Task: estimate the r2SCAN+rVV10 result for non-crystalline arsenic-antimony-selenium (39 at.% As, 24 at.% Sb and 37 at.% Se) (remark: a learned potential made the glass).
Answer: density ρ 5.08 g/cc

Q: What does r2SCAN+rVV10 give for non-crystalline Hf12.7Ta9.5Zr9.5O68.3 (remark: a learned potential made the glass)?
A: The density ρ is 7.777 g/cc, the elastic modulus (E) is 137.552 GPa, the ⟨CN_cation⟩ is 6.318, the mean bond length is 2.084 Å and the formation energy relative to the pure elements is -3.478 eV per atom.

Q: What does r2SCAN+rVV10 give for non-crystalline Si27.5Y14.2O22.1N36.1 (remark: a learned potential made the glass)?
A: The density ρ is 3.828 g/cc, the elastic modulus (E) is 150.500 GPa, the ⟨CN_cation⟩ is 4.766, the mean bond length is 2.004 Å and the formation energy relative to the pure elements is -2.068 eV per atom.

Task: estimate the r2SCAN+rVV10 result for non-crystalline In26.9Zn6.5Ga4.5Sn2.9O59.3 (remark: a learned potential made the glass).
Answer: density ρ 6.56 g/cc

Q: What does r2SCAN+rVV10 give for non-crystalline Sn27.6Ga6.9O65.5 (remark: a learned potential made the glass)?
A: The density ρ is 6.39 g/cc.

Q: What does r2SCAN+rVV10 give for non-crystalline Si23.1Ge6.8B4.1O66 (remark: a learned potential made the glass)?
A: The density ρ is 2.454 g/cc, the elastic modulus (E) is 56.783 GPa, the ⟨CN_cation⟩ is 3.872, the mean bond length is 1.623 Å and the formation energy relative to the pure elements is -2.663 eV per atom.

Task: estimate the r2SCAN+rVV10 result for non-crystalline Al28.4Si5.4Y5.1O61.1 (remark: a learned potential made the glass).
Answer: density ρ 3.368 g/cc, elastic modulus (E) 133.451 GPa, ⟨CN_cation⟩ 4.738, mean bond length 1.886 Å and formation energy relative to the pure elements -3.269 eV per atom

Q: What does r2SCAN+rVV10 give for non-crystalline Zn32.7Hf11.5O55.8 (remark: a learned potential made the glass)?
A: The density ρ is 6.875 g/cc, the elastic modulus (E) is 103.121 GPa, the ⟨CN_cation⟩ is 4.672, the mean bond length is 2.022 Å and the formation energy relative to the pure elements is -2.275 eV per atom.